First-principles data

Within DFT-r2SCAN, ordered PbSe<sub>0.25</sub>S<sub>0.5</sub>Te<sub>0.25</sub> (space group Pmmm) (remark: doubtful) is found to have a hole mass (harmonic mean over directions) of 0.117 m_e.

ordered YCl<sub>1.5</sub>I<sub>1.5</sub> (space group P-6) was studied in DFT-r2SCAN (remark: doubtful: it relaxed to a cell whose proportions differ from the given one's by over 8%), where its hole mass (harmonic mean over directions) equals 0.580 m_e, its elastic constant C11 equals 4.24 GPa, its elastic constant C12 equals 6.39 GPa, its elastic constant C13 equals 11.91 GPa and its elastic constant C33 equals 84.80 GPa.

Cs<sub>2</sub>Rb<sub>2</sub>OI<sub>2</sub> (space group I4/mmm) was studied in DFT-r2SCAN (remark: doubtful), where its hole mass (harmonic mean over directions) equals 1.574 m_e.

Within r2SCAN+D3(BJ), Ba2CaH6 (space group Fm-3m) is found to have a hole mass (harmonic mean over directions) of 2.397 m_e.

Within SG4, YMg<sub>2</sub>SbO<sub>6</sub> (space group R3) (remark: doubtful) is found to have a hole mass (harmonic mean over directions) of 3.515 m_e.

Cd4Pb2Se3STe2 (space group C2) was studied in DFT-PBEsol, where its hole mass (harmonic mean over directions) equals 0.747 m_e.

Within N12, SrAgAsO<sub>4</sub> (space group Cmcm) is found to have a hole mass (harmonic mean over directions) of 1.561 m_e.

Ba2PdH4 (space group I4/mmm) was studied in LAK, where its hole mass (harmonic mean over directions) equals 1.880 m_e.

Within DFT-PBEsol, ordered In<sub>0.25</sub>Al<sub>0.75</sub>P<sub>0.75</sub>Sb<sub>0.25</sub> (space group P3m1) is found to have a hole mass (harmonic mean over directions) of 0.270 m_e, a shear modulus (Hill average) of 35.28 GPa, a Young's modulus (Hill average) of 90.72 GPa, an elastic constant C11 of 121.4 GPa and an elastic constant C12 of 48.51 GPa.

RbNaMgCl4 (space group I4mm) was studied in DFT-r2SCAN, where its hole mass (harmonic mean over directions) equals 2.230 m_e.

Within r2SCAN+D3(BJ)-ATM+SOC, KCdYF<sub>6</sub> (potassium cadmium yttrium fluoride) (space group P312) (remark: doubtful) is found to have a hole mass (harmonic mean over directions) of 7.319 m_e.

Y<sub>2</sub>ZnGeO<sub>6</sub> (space group R3) was studied in DFT-PBEsol (remark: doubtful), where its hole mass (harmonic mean over directions) equals 1.863 m_e.

Within optPBE-vdW, HgPbSe (mercury lead selenide) (space group P3m1) (remark: doubtful: it relaxed to a cell whose proportions differ from the given one's by over 8%) is found to have a hole mass (harmonic mean over directions) of 0.585 m_e, a shear modulus (Hill average) of 6.77 GPa, a Young's modulus (Hill average) of 17.89 GPa, an elastic constant C11 of 37.92 GPa and an elastic constant C12 of 16.21 GPa.

InAsO4 (space group C2221) was studied in DFT-r2SCAN (remark: doubtful), where its hole mass (harmonic mean over directions) equals 4.893 m_e.

Within r2SCAN-L, TlZnRhI<sub>6</sub> (thallium zinc rhodium iodide) (space group P312) is found to have a hole mass (harmonic mean over directions) of 2.208 m_e.

Pb2Cl5F (space group I4mm) was studied in DFT-HSE06, where its hole mass (harmonic mean over directions) equals 0.930 m_e.

SbInS<sub>3</sub> (space group R3c) was studied in EV93, where its hole mass (harmonic mean over directions) equals 1.057 m_e.

AsSeBr (space group P3m1) was studied in r2SCAN+D3(BJ), where its hole mass (harmonic mean over directions) equals 0.717 m_e.

Within AM05, MgGeN<sub>2</sub> (magnesium germanium nitride) (space group P3m1) (remark: doubtful: the gap is so narrow that the bands may be inverted) is found to have a hole mass (harmonic mean over directions) of 0.413 m_e.

LaAuO (space group P4/nmm) was studied in WC (remark: doubtful: the gap is so narrow that the bands may be inverted), where its hole mass (harmonic mean over directions) equals 0.482 m_e.

Within DFT-r2SCAN, BeGeN2 (space group I-42d) is found to have a hole mass (harmonic mean over directions) of 0.524 m_e.

Within MS0, PbAg<sub>2</sub>Se<sub>2</sub> (lead silver selenide) (space group I4/mmm) (remark: doubtful) is found to have a hole mass (harmonic mean over directions) of 0.236 m_e.

Ba<sub>2</sub>H<sub>3</sub>Cl (space group P-3m1) was studied in DFT-r2SCAN (remark: doubtful), where its hole mass (harmonic mean over directions) equals 0.435 m_e.

ordered CdTe<sub>0.75</sub>Se<sub>0.25</sub> (space group P-43m) was studied in SCAN, where its hole mass (harmonic mean over directions) equals 0.182 m_e.